Simulation summary

Crystal & Theory & Remark & Result \\
\hline
Al(CH$_3$)Br$_2$_ads on molybdenum (111) & rev-vdW-DF2 & this method missed its lab check on binding energies & harmonic free energy of adsorption at 10 Pa (200 °C) -2.34 eV; harmonic free energy of adsorption at 10 Pa (300 °C) -2.06 eV; harmonic free energy of adsorption at 10 Pa (400 °C) -1.78 eV \\
CFCOH(ads) → CFCO(ads) + H(ads) on the Cu(111) surface & harmonic transition-state theory on optB88-vdW//rev-vdW-DF2 & the same calculation in rev-vdW-DF2 missed its lab check on barriers & log10 of the forward rate constant in s⁻¹ (200 °C) -0.2; log10 of the forward rate constant in s⁻¹ (300 °C) 2.2; log10 of the forward rate constant in s⁻¹ (400 °C) 3.9; log10 of the backward rate constant in s⁻¹ (300 °C, per site at unit coverages) 4.0; log10 of the reaction probability per collision from the gas (300 °C) 0.0 \\